Computed values

| Formula | System | Functional | Remark | Result |
|---|---|---|---|---|
| an O vacancy near the interface of amorphous HfO2 on amorphous SiO2 (model 2) | 1.2 Å into the amorphous SiO2 from interface 1, total charge 0, reaction: Si-Si + H2 → Si-H + H-Si | HSE06 | one path at one site in one model; an end point may not be fully relaxed; may include a change elsewhere in the stack; not checked against measurements | forward activation energy 2.51 eV |
| vacant O site near the boundary between a nitrided SiO2 film and the polar faces of the 4H polytype of SiC | 2.1 Å into the amorphous SiO2 from interface 1, the Si face, (0001), of 4H-SiC against nitrided SiO2, total charge +1, reaction: Si-H-Si → Si-Si + H on a nearby anion | r2SCAN | one path at one site in one model; not checked against measurements | forward activation energy 2.62 eV; activation energy for the reverse reaction, Ea,r 1.11 eV; reaction energy, ΔE 1.51 eV |